Calculations on InAl3Sb2As2 (P3m1, #156) with DFT (PBEsol) (remark: without LO-TO splitting) yield a top zone-centre optical mode of 339 1/cm.

With PET-OMAD-S (machine-learned potential), we obtain for YScInN3 (P3m1, #156) (remark: without LO-TO splitting) a top zone-centre optical mode of 599 1/cm.

With DFT (PBEsol), we obtain for CsAg2Br3 (Immm) (remark: without LO-TO splitting) a top zone-centre optical mode of 156 1/cm.

With r2SCAN meta-GGA, we obtain for La6Ti3O2 (I4/mmm) (remark: without LO-TO splitting) a top zone-centre optical mode of 398 1/cm.